Simulation summary

interstitial C in a stack of amorphous HfO2 and amorphous SiO2 between TiN(001) electrodes with 1.7 more O per nm², in the electrode's outer plane at interface 1 (with the amorphous HfO2), 8.6×10¹³ per cm² by DFT-PBEsol (remark: one site in one model) => QTAIM atomic charge of C -0.80 e
orthorhombic perovskite lead zirconate in Pbam, carbon at an interstitial site (C_i) by DFT-r2SCAN => Bader charge of the C atom in charge state +4 2.28 e, Bader charge of the C atom in charge state -2 -0.77 e